DFT results

At the r²SCAN level, the (041) facet of ReEr2B6 [Pbam, orthorhombic] (B-terminated, with 2 B beneath) shows a work function φ of 3.9 eV.

According to r²SCAN, the (0001) facet of Ru3Ba6O14 [P3, trigonal] (O-terminated, with 3 Ba beneath) has a work function φ of 2.5 eV.

According to r²SCAN, the (10-11) facet of Ni9Mg2Y [R-3m, rhombohedral] (terminated by a half layer of Y, with Ni beneath) has a work function φ of 3.5 eV.

According to r²SCAN, the (101) facet of Ga2Fe5Si [I4/mmm, tetragonal] (terminated by a half layer of Fe, with a half layer of Si, a half layer of Fe and Ga beneath) has a work function φ of 4.4 eV.

At the r²SCAN level, the (11-20) facet of PtMgPr [P-62m, hexagonal] (terminated by 2 Mg, with 3 Pt beneath) shows a work function φ of 3.4 eV.

According to r²SCAN, the (0001) facet of Al5Ba3 [P63/mmc, hexagonal] (Al-terminated, with Ba beneath) has a work function φ of 2.4 eV.

At the r²SCAN level, the (311) facet of ReYbSr2O6 [Fm-3m, cubic] (terminated by 2 O (out of SrO2), with Re beneath) shows a work function φ of 3.9 eV.

According to r²SCAN, the (110) facet of δ-InNi (InNi-terminated, with InNi beneath) has a work function φ of 4.5 eV.